| compound | space group | theory | result | experiment |
|---|---|---|---|---|
| Co3In2Sn | P6/mmm | DFT (r2SCAN) | density ρ 8.25 g/cm³; signed distance to the hull of all other phases (positive above) 38 meV per atom; E_coh 3.67 eV per atom; DOS(EF) 0.56 per eV per atom | - |
| Ca2MnRuGe2 | P-4m2 | DFT (r2SCAN) | density ρ 5.17 g/cm³; E_coh 4.12 eV per atom; DOS(EF) 0.459 per eV per atom | - |
| Be2 F8 Na1 Tl3 | P-3m1 | r2SCAN+rVV10 | density ρ 6.49 g/cm³; signed distance to the hull of all other phases (positive above) -4 meV per atom; E_coh 4.46 eV per atom | - |
| Cl1 O1 Rh1 | Pmmn | r2SCAN+rVV10 | density ρ 5.31 g/cm³; signed distance to the hull of all other phases (positive above) 86 meV per atom; E_coh 4.18 eV per atom | - |
| orthorhombic BaF2 | Pnma | r2SCAN+rVV10 | density ρ 5.54 g/cm³; signed distance to the hull of all other phases (positive above) -831 meV per atom; E_coh 5.55 eV per atom | density 5.409 g/cm³ (orthorhombic); BaF2 (Fm-3m): cohesive energy 5.31 eV per atom (heats of formation) |
| (NH4)2WCl6 | Fm-3m | r2SCAN+rVV10 | density ρ 3.05 g/cm³; signed distance to the hull of all other phases (positive above) -17 meV per atom; E_coh 3.46 eV per atom | - |
| Fe2 Na1 O3 | P2_1/m | r2SCAN+U | density ρ 4.78 g/cm³; signed distance to the hull of all other phases (positive above) 15 meV per atom | - |
| Ba2Zn(BO3)2 | R-3m | DFT (r2SCAN) | density ρ 5.53 g/cm³; signed distance to the hull of all other phases (positive above) 22 meV per atom; E_coh 5.90 eV per atom | - |